DFT results

ωB97M-V//ωB97X-D3(BJ) gives the electron-impact fragmentation of HONO gas into the positive ion NO⁺ and the negative ion OH⁻ (parent molecule: nitrous acid) (remark: not checked against measurements) a thermochemical threshold E_th(0 K) of 9.70 eV.
B2GP-PLYP-D3(BJ)//ωB97X-D3(BJ) predicts that the gas-phase dissociative electron attachment e⁻ + SnCl2(SMe2) → SnCl(SMe2)⁻ (as loosely held pieces) + Cl (remark: not checked against measurements) has a thermochemical threshold E_th(0 K) of 3.21 eV.
CCSD(T)//ωB97X-D3(BJ) predicts that the gas-phase dissociative electron attachment e⁻ + SnMe(NH2)3 → Sn(NH2)3 + CH3⁻ (remark: not checked against measurements) has a thermochemical threshold E_th(0 K) of 2.80 eV.
ωB97M-V//ωB97X-D3(BJ) gives the gas-phase ion-pair formation e⁻ + InCl(NEt2) → In(NEt2)⁺ + Cl⁻ + e⁻ (remark: not checked against measurements) a thermochemical threshold E_th(0 K) of 5.63 eV.
ωB97M-V//ωB97X-D3(BJ) predicts that the gas-phase ion-pair formation e⁻ + Si(vinyl)F2 → Si(vinyl)F⁺ + F⁻ + e⁻ (remark: not checked against measurements) has a thermochemical threshold E_th(0 K) of 10.28 eV.
CCSD(T)//ωB97X-D3(BJ) gives the gas-phase dissociative ionization e⁻ + ZnH(iPr) → ZnH + iPr⁺ + 2 e⁻ (remark: not checked against measurements) a thermochemical threshold E_th(0 K) of 10.27 eV.
r2SCAN-D4//ωB97X-D3(BJ) gives the gas-phase dissociative electron attachment e⁻ + PtBr2 → PtBr + Br⁻ (remark: not checked against measurements) a thermochemical threshold E_th(0 K) of 0.36 eV.
B2GP-PLYP-D3(BJ)//ωB97X-D3(BJ) gives ion-pair production in the gas phase (e + BCl3(OH2) → BCl2(OH2)⁺ + Cl⁻ + e) (remark: not checked against measurements) a thermochemical threshold E_th(0 K) of 7.01 eV.